Ti₂FePd₉ (P4/mmm) by r2SCAN -> volume per atom 14.7 Å³ per atom